First-principles data

When Sr4Sn3VO12 [Fmmm] is calculated with r²SCAN+U, the magnetic polarization J is 0.045 T.
We ran DFT-r2SCAN on CrRuP [Pnma] and found that its elastic tensor component C11 is 277 GPa, its elastic tensor component C12 is 108 GPa, its elastic tensor component C13 is 116 GPa, its elastic tensor component C22 is 331 GPa, its elastic tensor component C23 is 134 GPa and its elastic tensor component C33 is 403 GPa.
We ran DFT-r2SCAN on Cs2LiNd(BO3)2 [Pbcm, #57] and found that its m*_DOS (electrons) is 1.9 m_0, its effective density of states in the conduction band at 300 K is 6.6e+19 cm⁻³, its gap to the next-higher conduction band is 0.05 eV, its m_h* is 5.3 m_0, its m_h* (DOS) is 6.0 m_0 and its VB effective density of states at 300 K is 3.7e+20 cm⁻³.
When Rb3Y3NpSe8 [R-3m, #166] is calculated with r²SCAN+rVV10, the average Bader volume per Rb atom is 28.8 Å^3, the average Bader volume per Y atom is 15.3 Å^3, the average Bader volume per Np atom is 20.3 Å^3 and the average Bader volume per Se atom is 39.0 Å^3.
When La3AlTiSe7 [P6_3, #173] is calculated with r²SCAN+rVV10 shifted to the HSE06 gap, the computed absorption onset energy minus bandgap is 0.03 eV, the lowest photon energy with direct absorption coefficient α_dir ≥ 10 μm⁻¹ is 1.34 eV, the α_direct at λ = 589 nm is 0.33 per μm and the ideal solar cell efficiency for a 0.5 μm thick absorber with direct absorption only is 26.4 %.
When La2ZrNi9 [R-3m, #166] is calculated with DFT-r2SCAN, the Ni 3d orbital occupancy per atom is 8.8 and the E_F-referenced center of mass of the occupied Ni 3d partial DOS is -1.93 eV.
We ran r²SCAN+rVV10 shifted to the HSE06 gap on C8H10ClN3O [P-1, #2] and found that its long-wavelength index of refraction is 1.79, its high-frequency dielectric constant ε_∞ is 3.20, its refractive index at a wavelength of 589 nm is 1.85, its optical anisotropy Δn in the long-wavelength limit is 0.449, its birefringence value (Δn) at λ = 589 nm is 0.542 and its Abbe value is 15.
When Tl5GaF8 [F-43m, #216] is calculated with DFT-r2SCAN, the computed minimum direct band gap with spin-orbit coupling is 3.95 eV.
We ran DFT-r2SCAN on Sr2AgF8 [Immm, #71] and found that its Ag 4d orbital occupancy per atom is 8.9, its DOS-weighted average of E − E_VBM over occupied Ag 4d states is -2.89 eV, its F 2p orbital occupancy per atom is 5.6 and its DOS-weighted average of E − E_VBM over occupied F 2p states is -1.64 eV.
We ran r²SCAN+rVV10 on AgBSe2 [C2/c, #15] and found that its bulk elastic modulus is 27 GPa.
When K3Bi2ScSe6 [C2/m] is calculated with DFT-HSE06, the computed electronic band gap is 2.28 eV.
When EuYbSi4N7 [P6_3mc, #186] is calculated with DFT-r2SCAN, the maximum spin moment within an atomic sphere is 6.72 Bohr magnetons, the splitting between spin-up and spin-down bands averaged over the top 1 eV of filled states is 0.004 eV and the avg. spin splitting (CBM to CBM + 1 eV) is 0.001 eV.
When PdSc6S4 [Cmcm, #63] is calculated with DFT-r2SCAN, the ⟨q_Bader⟩(Pd) is -2.55 e, the ⟨q_Bader⟩(Sc) is 1.51 e and the ⟨q_Bader⟩(S) is -1.63 e.
When KCaI3 [Cmcm] is calculated with r²SCAN+rVV10, the magnitude of the Ca quadrupole coupling constant is 0.374 MHz and the highest nuclear quadrupole resonance frequency of calcium is 0.077 MHz.
When Y3Cu4Ge2 [P-62m, #189] is calculated with DFT-r2SCAN, the electronic DOS at the Fermi energy is 0.47 per eV per atom.
We ran r²SCAN+U on Co2F5 [P-1, #2] and found that its E_VBM − E_VBM(opposite spin) is 0.66 eV and its E_CBM(opposite spin) − E_CBM is 3.06 eV.
We ran DFT-r2SCAN on Y2ScAlS6 [R3] and found that its magnitude of the Al quadrupole coupling constant is 0.247 MHz and its highest nuclear quadrupole resonance frequency of aluminum is 0.074 MHz.
We ran r²SCAN+rVV10 on Hg3PuO2F6 [Cmmm] and found that its Pu atomic magnetic moment μ(Pu) is 3.50 Bohr magnetons.
We ran r²SCAN shifted to the HSE06 gap on Ba3Cu2O5 [Immm, #71] and found that its long-wavelength index of refraction is 2.35, its high-frequency dielectric constant ε_∞ is 5.54, its refractive index at a wavelength of 589 nm is 2.72, its optical anisotropy Δn in the long-wavelength limit is 0.814, its birefringence value (Δn) at λ = 589 nm is 1.493 and its lowest photon energy with direct absorption coefficient α_dir ≥ 1 μm⁻¹ is 2.78 eV.
We ran r²SCAN+U on TlCuFeF6 [C2, #5] and found that its first-neighbor distance r(Fe–F) is 1.90 angstrom, its first-neighbor distance r(Cu–F) is 1.93 angstrom and its first-neighbor distance r(Tl–F) is 2.73 angstrom.
We ran DFT-r2SCAN on Pd3AgAu2 [Cmmm, #65] and found that its electronic DOS at the Fermi energy is 0.45 per eV per atom.
We ran DFT-r2SCAN on NiMn2S4 [Fd-3m] and found that its unscreened intraband plasma energy is 2.55 eV, its lowest plasmon energy is 20.90 eV, its solar absorptance α_s (opaque) is 55 %, its daylight transmission at 10 nm thickness is 47 % and its avg. Im ε_inter for λ from 800 to 2500 nm is 22.
When Zn2AlAsO6 [C2/c, #15] is calculated with DFT-r2SCAN, the V/N is 10.1 Å³ per atom.
When Cu4AuZn [P6/mmm] is calculated with DFT-r2SCAN, the density of states at the Fermi level with spin-orbit coupling is 0.28 per eV per atom.